{"formula": "AlB2", "sg": "P6/mmm", "measured": "bulk modulus 170 GPa", "xc": "MACE-MPA-0 (machine-learned potential)", "incompressibility [GPa]": 246}
{"formula": "Pb6S5", "sg": "C2/m", "xc": "PET-OMat-S (machine-learned potential)", "incompressibility [GPa]": 37}
{"formula": "LaBiCu2O4", "sg": "P-3m1", "xc": "r2SCAN", "incompressibility [GPa]": 110}
{"formula": "GaN2Sb", "sg": "P-3m1", "case": "cell parameters taken from AlGaN2", "xc": "PBEsol", "incompressibility [GPa]": 578}
{"formula": "Nb3Te8V", "sg": "P-6m2", "xc": "r²SCAN+D3(BJ)", "incompressibility [GPa]": 36}
{"formula": "BiCuGeSe", "sg": "R3m", "xc": "MACE-MPA-0 (machine-learned potential)", "incompressibility [GPa]": 47}
{"formula": "Mg4PdPt2", "sg": "R-3m", "xc": "r2SCAN", "incompressibility [GPa]": 96}
{"formula": "AgGaLa2", "sg": "Fm-3m", "case": "cell parameters taken from La2AgSi", "xc": "SG4", "incompressibility [GPa]": 64}
{"formula": "CaAuAg3", "sg": "I4mm", "case": "on the lattice of CaAuCd3", "xc": "MACE-MPA-0 (machine-learned potential)", "incompressibility [GPa]": 27}
{"formula": "Al3Fe2Ni", "sg": "P4/mmm", "xc": "PET-OMat-S (machine-learned potential)", "incompressibility [GPa]": 166}
{"formula": "Pd7Ge", "sg": "Fm-3m", "xc": "PET-OMAD-S (machine-learned potential)", "incompressibility [GPa]": 183}
{"formula": "BiK2Mg2Sb", "sg": "P4mm", "xc": "HSE06", "incompressibility [GPa]": 23}
{"formula": "Al15Ge5La3O37", "sg": "Cc", "xc": "MACE-MPA-0 (machine-learned potential)", "incompressibility [GPa]": 120}
{"formula": "KLiSbTl", "sg": "R3m", "xc": "PBEsol", "incompressibility [GPa]": 18}
{"formula": "NbS7TeW3", "sg": "P3m1", "xc": "GFN1-xTB (tight binding)", "incompressibility [GPa]": 65}
{"formula": "RbKMg2BiSb", "sg": "Amm2", "xc": "SevenNet-0 (machine-learned potential)", "incompressibility [GPa]": 17}
{"formula": "BaCa2Zn2CdIn", "sg": "R3m", "xc": "r2SCAN", "incompressibility [GPa]": 30}
{"formula": "Ag2AlGa4InLa2", "sg": "Pmm2", "xc": "r2SCAN", "incompressibility [GPa]": 78}
{"formula": "UCo2Si2", "sg": "P4/nmm", "xc": "PBEsol", "incompressibility [GPa]": 200}
{"formula": "C4NNb5", "sg": "R-3m", "xc": "r2SCAN", "incompressibility [GPa]": 309}
{"formula": "Ag5Al4", "sg": "P63/mcm", "xc": "EAM (force field)", "incompressibility [GPa]": 87}
{"formula": "Ir2Ni", "sg": "Cmcm", "xc": "HSE06", "incompressibility [GPa]": 335}
{"formula": "AuFe2Ta3", "sg": "P4/mmm", "xc": "PET-OMat-S (machine-learned potential)", "incompressibility [GPa]": 206}
{"formula": "GeSn", "sg": "F-43m", "xc": "r2SCAN", "incompressibility [GPa]": 55}